Simulation summary

| Compound | Symmetry | System | Method | a_iso(¹⁴N) [MHz] | ¹⁴N anisotropic hyperfine constant b (A∥ = a + 2b) [MHz] | CQ(¹⁴N) [MHz] | ηQ | Integrated spin magnetization in the atom's Voronoi volume [electrons] | PAW-sphere s spin population of the atom [electrons] |
|---|---|---|---|---|---|---|---|---|---|
| wurtzite AlN | P63mc | B on Al's site next to a vacancy of Al, charge -1, spin 1, about C1 symmetry, nucleus: N with 3 Al at 1.87 Å, 3.49 Å from the atom with the most spin | HSE | 14.3 | 17.6 | 5.02 | 0.02 | 0.762 | 0.020 |